Calculated properties

When In3Sc5N8 in P3m1 (on the lattice of In3Ga5N8) is calculated with DFT-PBEsol, the harmonic mean of the directional hole effective masses is 0.560 mₑ.
We ran vdW-DF-C09 on VPtSi in P-62m (remark: not the ground state) and found that its net spin moment is 0.4 Bohr magnetons per atom.